Nb9Co4Ge (I4/mcm): theory against experiment

Lattice constant a
- calculated, PBE: 13.21 Å
- lab: 13.278 Å (diffraction)

Lattice constant c
- calculated, PBE: 5.062 Å
- lab: 5.042 Å (diffraction)